Simulation summary

r²SCAN+rVV10 gives the reaction C2H5O* + H2 → EtOH + H* at a full inhibitor layer of ethanol (bound by EtOH + OH* → C2H5O* + H2O; 5.7 per nm²) on w-CoO(0001) with a bridging OH density of 5.7 × 10¹⁴ cm⁻² (Co native oxide model) (1.40 nm² cell) (remark: the reference surface relaxed to a lower form) a r(H–Co) for the bond formed, product structure of 1.59 Å.